Calculated properties

According to SevenNet-0 (machine-learned potential), a Cu2Sb-type manganese aluminum germanide(100) slab (t$_{film}$ = 3.8 Å) has a surface energy of 1.06 J/m2.